DFT results

α-cristobalite SiO2(101) with 4.9 single silanols per nm², C atom (in C5H13OSi; bonded to 3 H and Si; one of 2 alike) of the adsorbed product of the step O-SiMe2(NMe2)* + iPrOH → O-SiMe2(OiPr)* + HNMe2 (earlier: SiMe2(NMe2)2 binds at O-H and loses NMe2 as HNMe2), coverage 0.61 per nm²; r2SCAN on r2SCAN+rVV10 geometries (remark: the product may have lower forms); initial-state Bader charge of C (no core hole) -0.80 e; Bader atomic charge q(C) in the core-hole final state, hole charge counted -1.42 e; adsorbate's uptake of Bader electrons in response to core ionisation (overstates the charge transfer) 0.07; difference between the highest and lowest initial-state C 1s shifts of like atoms 0.15 eV
Ru(0001)-(2×2) with 0.25 ML of O in hcp sites, C atom (bonded to 3 H and C; one of 2 alike) of intact adsorbed tricarbonyl(2,3-dimethylbutadiene)ruthenium, adsorbed at an areal density of 0.99/nm²; r2SCAN on r2SCAN+rVV10 geometries (remark: at best metastable, as a reacted form is lower); initial-state Bader charge of C (no core hole) -0.02 e
Si(100)-(2×1) with every dimer capped by one OH and one H, the OH groups aligned on one side of the row, C atom (in C5H2F6O2; bonded to 2 C and O) of reacted hexafluoroacetylacetone (enol) (inserted into a surface Si-Si bond), adsorbed at an areal density of 0.85/nm²; r2SCAN on r2SCAN+rVV10 geometries (remark: other products may be lower); initial-state Bader charge of C (no core hole) 0.46 e
Mo(110)-(2×1) with 0.5 ML of O in threefold hollow sites, C atom (bonded to 2 H and 2 C) of intact adsorbed EtCOOH, adsorbed at an areal density of 0.89/nm²; r2SCAN on r2SCAN+rVV10 geometries; initial-state Bader charge of C (no core hole) 0.07 e; Bader atomic charge q(C) in the core-hole final state, hole charge counted -1.08 e; adsorbate's uptake of Bader electrons in response to core ionisation (overstates the charge transfer) 0.49
bare monoclinic HfO2(001), C atom (bonded to 3 H and C) of intact adsorbed EtSH, coverage 0.95 per nm²; r2SCAN on r2SCAN+rVV10 geometries (remark: the surface is metastable, as it has a lower form; at best metastable, as a reacted form is lower); initial-state Bader charge of C (no core hole) 0.01 e; Bader atomic charge q(C) in the core-hole final state, hole charge counted -1.11 e; adsorbate's uptake of Bader electrons in response to core ionisation (overstates the charge transfer) 0.12